[TASK] dangling bond of Ge3≡Ge• type near the Ge(111)/GeO₂ interface, distance from interface 2 into the Ge: 0.8 Å (remark: one site in one model; shallow levels aren't counted): thermodynamically stable charge state with the Fermi level at the Ge valence band maximum = 0.00 e, defect charge state with the Fermi level at the Ge conduction band edge = -1 e
[HISS] H_i in the interfacial region of SiO₂ on Ge(001), 4.2 Å into the Ge from interface 2, bonded to 2 Ge at charge +1, bonded to 1 Ge at charge -1 (remark: one site in one model; shallow levels aren't counted; its depth differs with its charge): thermodynamically stable charge state with the Fermi level at the Ge valence band maximum = 1 e, defect charge state with the Fermi level at the Ge conduction band edge = -1 e